{"compound": "(101) surface of α-cristobalite SiO2 with a single-silanol density of 4.9 per nm²", "system": "one impact of a neutral 50 eV Ar atom, incident along the normal, aimed at a point 0.1 Å from the highest Si atom, on a line that passes 0.87 Å from O at the top and 1.68 Å from H 0.1 Å above the top, slab at 0 K", "method": "r2SCAN molecular dynamics", "remark": "one trajectory, not a mean", "maximum H recoil energy in the slab [eV]": 2.32}